Calculated properties

According to DFT (PBEsol), PtNi3Si4(010) [#11] (3.4 Å slab) has a density of electronic states g(E) within roughly 0.2 eV on either side of the Fermi level of 0.476 states/eV per atom. At the r2SCAN+SOC level, the (11-20) surface of W2Al [P-3m1] (8.9 Å film) shows a density of electronic states g(E) within roughly 0.2 eV on either side of the Fermi level of 0.653 states/eV per atom.